Calculated properties

formula; case; method; remark; log10 of the reaction probability per collision from the gas (300 °C, if the layer doesn't block it)
conversion of surface-bound CO to surface C and surface O on ruthenium (0001) already carrying 5.9 CO per square nanometre; A = 1.02 nm²; harmonic transition-state theory on RPBE//rev-vdW-DF2; any barrier to entering the layer is left out; -12.7
loss of one Cl atom from adsorbed MoOCl4 to the Mo(110) surface, leaving MoOCl3* and Cl*, at an oxygen precoverage of 10.7 atoms per nm²; A = 1.12 nm²; harmonic transition-state theory on r2SCAN+rVV10//rev-vdW-DF2; "the same calculation in rev-vdW-DF2 missed its lab check on clean surfaces' barriers; the layer has a lower arrangement that the search missed; the barrier may be far too high, as the path may not begin at the reactant's lowest pose; the layer rearranges into a higher form than its reference, and a lower one may exist; a lower path, on which other bonds change too, may exist; may be too fast, as any rise to the separated fragments isn't counted"; 0.0